Calculated properties

TiRb2ClBr5 (I4mm) by GGA-PBEsol → C33 19.06 GPa, C44 8.90 GPa, ν_VRH 0.282, longitudinal acoustic velocity (polycrystalline average) 2.370 km s⁻¹, S-wave velocity of the polycrystalline material 1.305 km s⁻¹, Debye temperature from elastic constants 138.4 K
D1a Ni4Mo by HSE → C33 324.2 GPa, C44 132.3 GPa, ν_VRH 0.331, longitudinal acoustic velocity (polycrystalline average) 6.151 km s⁻¹, S-wave velocity of the polycrystalline material 3.094 km s⁻¹, Debye temperature from elastic constants 461.1 K
YAgSi (P63/mmc) by r²SCAN → C33 111.9 GPa, C44 51.22 GPa, ν_VRH 0.262, longitudinal acoustic velocity (polycrystalline average) 5.192 km s⁻¹, S-wave velocity of the polycrystalline material 2.950 km s⁻¹, Debye temperature from elastic constants 355.5 K
CdCl2-type magnesium chloride by optB88-vdW → C33 30.04 GPa, C44 6.15 GPa, ν_VRH 0.270